Calculated properties

formula, space group, case, theory, remark, result
B2 RuSc, -, at p = 6 GPa, TPSS, -, DOS near E_F (about ±0.2 eV) 0.826 states/eV per atom; average Fermi velocity 5.585 10⁵ m/s
hexagonal VScSe2Te2, P-6m2, "biaxial ε_∥ = -1%, (0001) plane", LDA, -, DOS near E_F (about ±0.2 eV) 0.583 states/eV per atom; spin polarization P close to the Fermi level -27.48 %; maximum atom-resolved spin moment 0.908 μB
monoclinic TaMoAs3, C2/m, "uniaxial [100] strain of +1%, laterally clamped", PW91, -, DOS near E_F (about ±0.2 eV) 0.444 states/eV per atom
InFe2GaO6, P-3m1, no spin, PBE+U, -, DOS near E_F (about ±0.2 eV) 0.325 states/eV per atom
cubic PtZr, Pm-3m, -, PBE, -, DOS near E_F (about ±0.2 eV) 1.018 states/eV per atom; average Fermi velocity 5.522 10⁵ m/s
orthorhombic TaSi4C5, Imm2, -, PBE, -, DOS near E_F (about ±0.2 eV) 0.194 states/eV per atom
Pd4SiGe3, I4mm, -, WC, -, DOS near E_F (about ±0.2 eV) 0.258 states/eV per atom
Ge3C2, Imm2, at 4 GPa, optB86b-vdW, -, DOS near E_F (about ±0.2 eV) 0.143 states/eV per atom
monoclinic MoSnTe4, P2/m, -, r²SCAN, -, DOS near E_F (about ±0.2 eV) 0.597 states/eV per atom
monoclinic ordered In2S1.5Te1.5, C2/m, "biaxial ε_∥ = +2%, (100) plane", LDA, doubtful, DOS near E_F (about ±0.2 eV) 0.183 states/eV per atom
tetragonal Ni2CoFe3, P4/mmm, "biaxial ε_∥ = +2%, (001) plane", r²SCAN, -, DOS near E_F (about ±0.2 eV) 0.806 states/eV per atom; spin polarization P close to the Fermi level -66.05 %; maximum atom-resolved spin moment 2.971 μB
orthorhombic GaSbSe3, Immm, -, PBE, -, DOS near E_F (about ±0.2 eV) 0.309 states/eV per atom
hexagonal ordered W0.5Mo0.5Sb, P-6m2, "+1.6% (10-10) biaxial strain, out-of-plane dimension fixed", r²SCAN, -, DOS near E_F (about ±0.2 eV) 0.453 states/eV per atom; average Fermi velocity 5.606 10⁵ m/s
tetragonal NiCoHfSi2, I-4m2, "biaxial ε_∥ = -2.4%, (001) plane", LDA, -, DOS near E_F (about ±0.2 eV) 0.682 states/eV per atom
NbP, Fm-3m, -, PBEsol, -, DOS near E_F (about ±0.2 eV) 0.729 states/eV per atom; average Fermi velocity 6.768 10⁵ m/s; isotropic shear modulus μ (Hill approximation) 90.49 GPa; Hill-averaged Young's modulus 233.5 GPa; energy relative to the I41md phase 413.4 meV/atom; polycrystalline Poisson's ratio ν (Hill average) 0.290
MnFe3, P4/mmm, -, PW91, -, DOS near E_F (about ±0.2 eV) 0.996 states/eV per atom; average Fermi velocity 2.541 10⁵ m/s; spin polarization P close to the Fermi level 39.82 %; maximum atom-resolved spin moment 2.272 μB
orthorhombic AlCoMoTi, Pmmm, "biaxial ε_∥ = -1.5%, (010) plane", WC, -, DOS near E_F (about ±0.2 eV) 1.032 states/eV per atom; average Fermi velocity 3.079 10⁵ m/s; E_strained − E_unstrained 6.602 meV/atom; avg. in-plane stress (+ = tension) -4.914 GPa
rhombohedral MoV2TaSe6, R3, -, revTPSS, doubtful, DOS near E_F (about ±0.2 eV) 0.348 states/eV per atom; maximum atom-resolved spin moment 2.019 μB
PdIrSi, P-62m, -, r²SCAN+rVV10, -, DOS near E_F (about ±0.2 eV) 0.606 states/eV per atom
hexagonal InSe, P6_3/mmc, -, revTPSS, -, DOS near E_F (about ±0.2 eV) 0.327 states/eV per atom; average Fermi velocity 7.848 10⁵ m/s
VCoB2, I-4m2, -, r²SCAN, -, DOS near E_F (about ±0.2 eV) 0.435 states/eV per atom
FeSe, P63/mmc, -, r²SCAN+rVV10, -, DOS near E_F (about ±0.2 eV) 0.898 states/eV per atom; average Fermi velocity 3.073 10⁵ m/s; spin polarization P close to the Fermi level -42.65 %; maximum atom-resolved spin moment 2.675 μB
monoclinic PdPtSi, Pm, "biaxial ε_∥ = +2.25%, (001) plane", LDA, -, DOS near E_F (about ±0.2 eV) 0.213 states/eV per atom
orthorhombic MnVZr, Imma, -, rSCAN, -, DOS near E_F (about ±0.2 eV) 0.696 states/eV per atom